Simulation summary

a mean-field microkinetic model on optB88-vdW//rev-vdW-DF2 (worse than guessing on published processes) run on thermal ALD of NiAl on Al/Ni-terminated NiAl(110) using Ni(CO)₄, AlI₃ and H₂ in sequence, doses: 10 Pa for 2 s then 100 Pa for 10 s then 100 Pa for 10 s, with 5 s purges (remark: this model missed its lab check; growth from the precursor alone may be false; the model has no sink for the precursor's carbon, so any that stays limits growth; unlimited, CVD-like growth from an endless supply of gas, off the film's composition, with solid Al2O3 favoured) finished: net areal density of Al atoms added per cycle at 400 °C = 98 atoms/nm², net areal density of Ni atoms added per cycle at 400 °C = 160000 atoms/nm²